Calculations on lutetium replacing hafnium next to lutetium replacing hafnium in monoclinic HfO2 (net spin 1 μB at charge -1 and 0 μB at charge -2, in a metastable form at charge -1) with r2SCAN (remark: one charge is never the lowest (negative U); the pair isn't bound at some charges; from an extrapolated curve; such values missed their lab check) yield an E_rel (q = -1, from the q = -2 geometry) of 0.32 eV and a Huang–Rhys factor S for relaxation in charge state -1 from the geometry of charge state -2 of 4.9.
With PBEsol on rescaled r²SCAN geometries, we obtain for interstitial S in Ti2N (space group P42/mnm) (most stable site, S takes a site of N and pushes that atom out, S next to 6 Ti, host N displaced off the lattice sites, S taken from S2 gas) (remark: not checked against measurements; the lowest interstitial has a host atom off its site, which may take a high barrier to reach; in the undisturbed crystal it would dissolve less, bind to vacancies more strongly and perhaps move faster) a dissolution energy neglecting zero-point vibrations of -1.02 eV and a solution energy with zero-point vibrational energy (ZPVE) evaluated at the r2SCAN level of -0.96 eV.
With r²SCAN ΔSCF on HSE06 geometries, we obtain for an N atom (bonded to 4 Ga at 1.87 to 1.97 Å; 3.1 Å from the defect's centre; 1.7 Å into the GaN from the interface at the Ga face (0001) of GaN) at an N vacancy with added F (charge +2; 1.3 Å into the GaN from the interface at the Ga face (0001) of GaN) in a stack of Al2O3 on GaN(0001) (remark: atoms' shifts narrowly missed their lab check; one small model of the interface; the glass has partly ordered) a N 1s core-level shift (CLS) from the mean binding energy inside the GaN in the absence of the defect of 0.89 eV.
Calculations on a NH overlayer on Al-terminated D023-ZrAl3(110) (1.47 nm² cell) with rev-vdW-DF2 yield a Φ at 8.2 adsorbates per nm² of 3.39 eV, a layer-averaged Bader charge of the adsorbates at a surface density of 8.2 nm⁻² of -1.58 e, a Φ at 10.2 adsorbates per nm² of 3.17 eV and a layer-averaged Bader charge of the adsorbates at a surface density of 10.2 nm⁻² of -1.58 e.